Formula	Symmetry	System	Theory	Result
CrMoSb4	Cm, no. 8	+2.4% biaxial strain in (001), no Poisson relaxation	HISS	density of states within about 0.4 eV of the Fermi level 0.309 states/eV per atom; largest spin moment on one atom 3.809 μB
SnAl5Rh2Y6Ge4	Amm2, no. 38	-	DFT (r2SCAN)	density of states within about 0.4 eV of the Fermi level 0.348 states/eV per atom
Al3CuLiNiY3	P-62c, no. 190	+2.4% (0001) biaxial strain	DFT (PBEsol)	density of states within about 0.4 eV of the Fermi level 0.810 states/eV per atom; energy relative to the unstrained cell 4.549 meV/atom; mean in-plane stress, positive in tension 1.010 GPa
ordered Ta0.25Nb0.75N	C2/c, no. 15	-	DFT (r2SCAN)	density of states within about 0.4 eV of the Fermi level 0.186 states/eV per atom; energy relative to the Pmm2 order -1.096 meV/atom